When Ag6AlSb [Pmm2] is calculated with DFT (PBE), the density of states within about 0.2 eV of the Fermi level is 0.278 states/eV per atom.

We ran DFT (r2SCAN) on LuYZrTa [Pmm2] and found that its density of states within about 0.2 eV of the Fermi level is 0.962 states/eV per atom and its mean Fermi velocity is 2.617 10⁵ m/s.

When Fe<sub>4</sub>Co<sub>3</sub>Ni [Cmmm] (-0.5% isotropic strain within the (001) plane) is calculated with WC, the density of states within about 0.2 eV of the Fermi level is 1.014 states/eV per atom, the spin polarisation near the Fermi level is -71.05 % and the largest spin moment on one atom is 2.680 μB.

In experiments on Au (Fm-3m), the C11 is 192.44 GPa (single crystal, 296.5 K), the C12 is 157 GPa (fcc, single crystal, 298 K) and the C44 is 42 GPa (cubic, single crystal, 296.5 K). When Au [Fm-3m] is calculated with RPBE+D3, the density of states within about 0.2 eV of the Fermi level is 0.293 states/eV per atom, the mean Fermi velocity is 13.32 10⁵ m/s, the elastic constant C11 is 109.6 GPa, the elastic constant C12 is 114.7 GPa and the elastic constant C44 is 21.64 GPa.

We ran DFT (PBE) on Co<sub>4</sub>SnP [P-6m2] (at a pressure of 16 GPa) and found that its density of states within about 0.2 eV of the Fermi level is 0.924 states/eV per atom and its largest spin moment on one atom is 0.000 μB.

When Pd3In [Pm-3m] is calculated with DFT-LDA, the density of states within about 0.2 eV of the Fermi level is 0.800 states/eV per atom and the mean Fermi velocity is 3.557 10⁵ m/s.

We ran DFT (PBEsol) on NbSi2CGe2 [Imm2] and found that its density of states within about 0.2 eV of the Fermi level is 0.377 states/eV per atom.

We ran DFT (PBE) on Ta4Nb2N3 [Cm] and found that its density of states within about 0.2 eV of the Fermi level is 0.370 states/eV per atom.

We ran vdW-DF-cx on tetragonal Sr₂RuSnO₆ [P4/mmm] and found that its density of states within about 0.2 eV of the Fermi level is 0.455 states/eV per atom and its largest spin moment on one atom is 0.000 μB.

We ran DFT-LDA on TaNbP<sub>2</sub> [Pmm2] and found that its density of states within about 0.2 eV of the Fermi level is 0.115 states/eV per atom.

We ran DFT (PBE) on GaSb [Pm-3m] and found that its density of states within about 0.2 eV of the Fermi level is 0.562 states/eV per atom and its mean Fermi velocity is 11.97 10⁵ m/s.

We ran rSCAN on body-centered cubic elemental silver and found that its density of states within about 0.2 eV of the Fermi level is 0.271 states/eV per atom and its mean Fermi velocity is 14.58 10⁵ m/s.

When CrMoCSi [R3m] is calculated with DFT-LDA, the density of states within about 0.2 eV of the Fermi level is 0.867 states/eV per atom and the mean Fermi velocity is 3.008 10⁵ m/s.

We ran r2SCAN+rVV10 on MoTi<sub>2</sub>Se<sub>6</sub> [C2/m] and found that its density of states within about 0.2 eV of the Fermi level is 0.550 states/eV per atom.

When orthorhombic KSbCrO₃ [Imm2] is calculated with DFT (r2SCAN), the density of states within about 0.2 eV of the Fermi level is 0.264 states/eV per atom, the spin polarisation near the Fermi level is 36.16 % and the largest spin moment on one atom is 2.409 μB.

We ran DFT (PBEsol) on TaNbMo2C2 [P3m1] and found that its density of states within about 0.2 eV of the Fermi level is 0.355 states/eV per atom, its Drude plasma energy (mean over directions) is 5.215 eV, its Drude plasma energy (in the basal plane) is 5.040 eV, its Drude plasma energy (along c) is 5.547 eV, its resistivity times mean free path, ρλ (mean over directions) is 11.42 10⁻¹⁶ Ω m² and its resistivity times mean free path, ρλ (in the basal plane) is 11.98 10⁻¹⁶ Ω m².

We ran DFT (PBEsol) on Y2MnCrO6 [P-6m2] and found that its density of states within about 0.2 eV of the Fermi level is 0.251 states/eV per atom, its spin polarisation near the Fermi level is 96.99 % and its largest spin moment on one atom is 3.063 μB.

When RuCo2Si6 [P-3m1] (+2% biaxial strain in the (11-20) plane) is calculated with DFT (PBEsol), the density of states within about 0.2 eV of the Fermi level is 0.389 states/eV per atom and the mean in-plane stress, positive in tension is 4.773 GPa.

When rock-salt LuS [Fm-3m] is calculated with DFT (r2SCAN), the density of states within about 0.2 eV of the Fermi level is 0.402 states/eV per atom and the mean Fermi velocity is 9.593 10⁵ m/s.

When Si<sub>2</sub>GeSn [R3m] (under uniaxial strain of +1% in the [0001] direction) is calculated with WC, the density of states within about 0.2 eV of the Fermi level is 0.080 states/eV per atom.

We ran MS2 on fluorite-type AuGa<sub>2</sub> and found that its density of states within about 0.2 eV of the Fermi level is 0.292 states/eV per atom and its mean Fermi velocity is 11.48 10⁵ m/s.

We ran DFT (PBEsol) on YAg<sub>2</sub> [I4/mmm] and found that its density of states within about 0.2 eV of the Fermi level is 0.403 states/eV per atom, its mean Fermi velocity is 5.816 10⁵ m/s, its Drude plasma energy (mean over directions) is 4.574 eV, its Drude plasma energy (in the basal plane) is 4.771 eV, its Drude plasma energy (along c) is 4.153 eV and its resistivity times mean free path, ρλ (mean over directions) is 15.81 10⁻¹⁶ Ω m².

When Si<sub>2</sub>CGe [P3m1] is calculated with GFN1-xTB (tight binding), the density of states within about 0.2 eV of the Fermi level is 0.071 states/eV per atom.

When C11b niobium disilicide is calculated with DFT (PBEsol), the density of states within about 0.2 eV of the Fermi level is 0.315 states/eV per atom.

When an isolated sheet of ZrVP<sub>2</sub>Cl<sub>2</sub> is calculated with DFT-LDA, the density of states within about 0.2 eV of the Fermi level is 0.735 states/eV per atom, the spin polarisation near the Fermi level is 56.09 % and the largest spin moment on one atom is 0.679 μB.

When Hf2ZrTiSi4 [Pm] (+0.8% biaxial strain in the (010) plane) is calculated with DFT (PBE), the density of states within about 0.2 eV of the Fermi level is 0.277 states/eV per atom, the energy relative to the unstrained cell is 1.814 meV/atom and the mean in-plane stress, positive in tension is 2.100 GPa.

When TaNbCN [P3m1] (under uniaxial strain of +1.2% in the [0001] direction) is calculated with DFT (r2SCAN), the density of states within about 0.2 eV of the Fermi level is 0.509 states/eV per atom, the mean Fermi velocity is 3.805 10⁵ m/s, the energy relative to the unstrained cell is 3.839 meV/atom and the uniaxial stress, positive in tension is 9.141 GPa.

When FeCoB [Ima2] is calculated with DFT (PBE), the density of states within about 0.2 eV of the Fermi level is 0.671 states/eV per atom, the spin polarisation near the Fermi level is -22.09 % and the largest spin moment on one atom is 2.120 μB.

When rammelsbergite (nickel diarsenide) [Pnnm] is calculated with RPBE, the density of states within about 0.2 eV of the Fermi level is 0.430 states/eV per atom.

We ran DFT (PBEsol) on Ga<sub>3</sub>AlN<sub>3</sub>P [P3m1] (+6.75% [0001]/[1-100] shear strain) and found that its density of states within about 0.2 eV of the Fermi level is 0.059 states/eV per atom, its energy relative to the unstrained cell is 11.06 meV/atom and its shear stress is 3.893 GPa.

We ran DFT (PBEsol) on NiMoP<sub>2</sub> [P6<sub>3</sub>/mmc] (under uniaxial strain of +2.4% in the [0001] direction) and found that its density of states within about 0.2 eV of the Fermi level is 0.310 states/eV per atom, its energy relative to the unstrained cell is 5.933 meV/atom and its uniaxial stress, positive in tension is 5.737 GPa.

We ran DFT (PBE) on TaNbMn2Ru4 [R-3m] (-3% biaxial strain in the (0001) plane, other dimensions held) and found that its density of states within about 0.2 eV of the Fermi level is 0.727 states/eV per atom, its spin polarisation near the Fermi level is 66.12 %, its largest spin moment on one atom is 3.340 μB, its energy relative to the unstrained cell is 48.65 meV/atom and its mean in-plane stress, positive in tension is -18.60 GPa.